Computed values

AlZr3C2 MAX phase, In substitutional on Zr (InZr) (6-fold site), 1 in 18 by DFT-LDA → N(E) within ~0.4 eV of EF 0.335 states/eV per atom
ZrHf3C3N in Cm by GGA-PBEsol (remark: doubtful: it relaxed to a cell whose proportions differ from the given one's by over 8%) → N(E) within ~0.4 eV of EF 0.173 states/eV per atom
Nb8C3N5 in Amm2, B substituting for C (site 2 of 3), 1 in 6 by HSE → N(E) within ~0.4 eV of EF 0.376 states/eV per atom
SnSi7GeC in Cm by r²SCAN → N(E) within ~0.4 eV of EF 0.084 states/eV per atom, isotropic shear modulus μ (Hill approximation) 63.91 GPa, aggregate Young's modulus Y (VRH) 156.7 GPa, energy of mixing ΔE_mix (reference states: SnSi8C and SnGe8C, both in space group Cm) -9.322 meV atom⁻¹, Poisson's ratio (Voigt–Reuss–Hill average) 0.226, Vickers hardness predicted by an empirical model 9.650 GPa
BaAu4Bi in F-43m by MS1 → N(E) within ~0.4 eV of EF 0.322 states/eV per atom
PdTa2C in R-3m, neutral vacant Pd site (VPd), 28-atom cell by HISS → N(E) within ~0.4 eV of EF 0.402 states/eV per atom
AgPd14Mn in P4/mmm, neutral vacant Pd site (VPd) (site 1 of 5), 32-atom cell by MS-PBEl → N(E) within ~0.4 eV of EF 1.193 states/eV per atom, spin polarisation near the Fermi level -5.76 %, cell spin magnetic moment 14.87 Bohr magnetons, largest on-site spin moment 4.158 Bohr magnetons
1T-NbSe2 by DFT-LDA → N(E) within ~0.4 eV of EF 0.544 states/eV per atom
AlBiS2 in C2/m, Pb substituting for Al, 1 in 8 by HISS (remark: doubtful) → N(E) within ~0.4 eV of EF 0.119 states/eV per atom
CaAgCu2Ni2 in Imm2 by DFT-LDA → N(E) within ~0.4 eV of EF 0.713 states/eV per atom
GaNi2Ca2C in Immm, neutral interstitial Ca (Ca_i), 24-atom cell by DFT-LDA → N(E) within ~0.4 eV of EF 0.470 states/eV per atom
LaZrAs in P4/nmm, neutral As vacancy, 24-atom cell by GGA-PBEsol → N(E) within ~0.4 eV of EF 1.030 states/eV per atom